DFT results

Si vacancy near the interface of SiO2 on the (1-100) face of 4H-SiC, in 4H-SiC, 1.9 Å from interface 1, site coordinated by 4 C / DFT-HSE06 (remark: one site in one model; a metastable level; this method missed its lab check) / vertical (-1 → -2) level relative to the valence band maximum of 4H-SiC 2.88 eV / lattice relaxation energy following the vertical -1 → -2 transition 0.43 eV / vertical (-2 → -1) level relative to the valence band maximum of 4H-SiC 1.98 eV / lattice relaxation energy following the vertical -2 → -1 transition 0.47 eV / offset ΔQ of the potential energy minima in the configuration coordinate diagram, -1/-2 1.2 amu^½ Å